According to HSE06+D3, Ho2O2Te (I4/mmm) (remark: 4f moments left out) has a total magnetic moment per atom of 0.0 μB/atom.
At the DFT-HSE06 level, BeAg₄Ge₂S₇ (Cc, monoclinic) shows a total magnetic moment per atom of 0.0 μB/atom.
At the r²SCAN+U level, Zn₅Li₂Si₅O₁₆ (P1, triclinic) shows a total magnetic moment per atom of 0.0 μB/atom.
According to DFT-r2SCAN, Ti3SnO8 (Cmmm) has a total magnetic moment per atom of 0.0 μB/atom.